## Ca2IrInN (P4/mmm)
r2SCAN meta-GGA results
permittivity at 633 nm (ε1): -10
permittivity at 633 nm (ε2): 14

## Ag2CLa6Rh (#14)
r2SCAN meta-GGA results
states at the Fermi level: 0.98 per eV per atom

## AlV2Zn (#123)
r2SCAN meta-GGA results
quadrupole coupling size (Zn): 17.6 MHz
highest NQR line (Zn): 5.27 MHz
field gradient Vzz (Al): -2.45 ×10²¹ V/m²
field gradient's asymmetry (Al): 0.00
quadrupole coupling size (Al): 8.70 MHz
highest NQR line (Al): 2.61 MHz

## As2CdGeK (#2)
r²SCAN+rVV10 results
mean Bader charge (K): 0.80 e
mean Bader charge (Cd): 0.43 e
mean Bader charge (Ge): 0.34 e
mean Bader charge (As): -0.78 e

## LaBiS3 (P21/c)
r²SCAN + SOC results
valence spin splitting: 0.00 meV
valence spin splitting coefficient α: 0.00 eV Å
conduction spin splitting: 0.00 meV
conduction spin splitting coefficient α: 0.00 eV Å

## Cs2Pd3USe6 (Fmmm)
r²SCAN+rVV10 results
effective density of valence states at 300 K: 4.1e+19 per cm³
distance to the next valence band of its spin: 0.17 eV
distance to the valence top of the other spin: 0.51 eV

## Sr3LaAs3 (P213)
r²SCAN+rVV10 results
mean Bader basin volume (Sr): 20.1 Å³
mean Bader basin volume (La): 24.6 Å³
mean Bader basin volume (As): 40.3 Å³

## Li4S8Sc3U (#166)
r2SCAN meta-GGA results
volume: 18.8 Å³ per atom

## NiO6RuYb2 (#12)
r²SCAN+U results
sizes of spin moments (with spin-orbit coupling, Yb): 0.60 μB
sizes of spin moments (with spin-orbit coupling, Ni): 1.63 μB
sizes of spin moments (with spin-orbit coupling, Ru): 1.33 μB
net spin moment (with spin-orbit coupling): 1.79 μB per formula unit

## Al6La2NiSi4 (#166)
r2SCAN meta-GGA results
electrons per atom (filled shells, Al 3p): 2.0
band centre from the Fermi level (filled shells, Al 3p): -4.11 eV
electrons per atom (filled shells, Si 3p): 3.1
band centre from the Fermi level (filled shells, Si 3p): -3.03 eV

## CrCoRh2 (I4/mmm)
r2SCAN meta-GGA results
site moments (Cr): -2.85 μB
site moments (Co): 2.18 μB
site moments (Rh): 0.62 μB

## BiNbO6Ti (#163)
r²SCAN shifted to the HSE06 gap results
refractive index at long wavelengths: 2.38
electronic permittivity: 5.67
refractive index at 589 nm: 2.49
birefringence at long wavelengths: 0.056
birefringence at 589 nm: 0.053
Abbe number: 16

## As4Ba8Br3Cl (#166)
r²SCAN+rVV10 results
distance to the next valence band: 0.00 eV

## Ga3Ni2Ti3 (#189)
r2SCAN meta-GGA results
bulk modulus: 145 GPa

## Br2Cl4Rb2Zr (#139)
r²SCAN+rVV10 shifted to the HSE06 gap results
refractive index at long wavelengths: 1.82
electronic permittivity: 3.33
refractive index at 589 nm: 1.87
birefringence at long wavelengths: 0.043
birefringence at 589 nm: 0.054
Abbe number: 23

## 2H-AgGaO2 (P63/mmc)
r2SCAN meta-GGA results
field gradient Vzz (Ag): -17.7 ×10²¹ V/m²
field gradient's asymmetry (Ag): 0.00
field gradient Vzz (Ga): 3.13 ×10²¹ V/m²
field gradient's asymmetry (Ga): 0.00
quadrupole coupling size (Ga): 12.9 MHz
highest NQR line (Ga): 6.46 MHz

## Hg2O4Si (#70)
HSE06 hybrid DFT results
computed band gap: 2.91 eV

## Rb3Sc2Se6Tb (#12)
r²SCAN+rVV10 shifted to the HSE06 gap results
remark: 4f levels left out
computed onset above band gap: 0.76 eV
onset of direct absorption at 10 per μm: 3.27 eV
direct absorption at 589 nm: 0.00 per μm
efficiency of an ideal solar cell 0.5 μm thick by direct absorption: 2.3 %

## Ba2O6Sc2Sr (#139)
r2SCAN meta-GGA results
shear modulus: 52.9 GPa
Young's modulus: 136 GPa
Poisson ratio: 0.29
density: 5.18 g/cm³
hydrostatic bulk modulus: 105 GPa
universal anisotropy index: 0.61

## AgSe4Sr2Y (#10)
r²SCAN+rVV10 results
gap slope with pressure: -56.9 meV/GPa
computed gap slope with log volume: 3.19 eV
computed least direct gap slope with log volume: 2.13 eV
hydrostatic bulk modulus: 56.1 GPa

## FrCmTe4 (#125)
r²SCAN+rVV10 results
mean electron effective mass: 0.78 electron masses

## PtRuU4 (#1)
r2SCAN meta-GGA results
field gradient Vzz (Ru): 7.70 ×10²¹ V/m²
field gradient's asymmetry (Ru): 0.83
quadrupole coupling size (Ru): 85.6 MHz
highest NQR line (Ru): 23.3 MHz

## Li3Pm2DyS6 (C2/m)
r2SCAN meta-GGA results
mean electron effective mass: 0.48 electron masses

## NpO8Se2Sr (#2)
r²SCAN+U results
sizes of spin moments (with spin-orbit coupling, Np): 0.72 μB